wurtzite-stannite Cu₂MnGeSe₄ by DFT-r2SCAN => closest Ge–Se contact distance 2.39 Å, closest Cu–Se contact distance 2.40 Å, closest Mn–Se contact distance 2.52 Å